{"compound": "Bi₄Ca₄O₈IBr₂Cl", "space_group": "#1", "method": "r2SCAN", "remark": "doubtful: the cell and its end members may not have kept one structure", "ΔE_mix vs. Cm Ca₄Bi₄O₈IBr₃ and Cm Ca₄Bi₄O₈ICl₃ [meV/atom]": 1.347}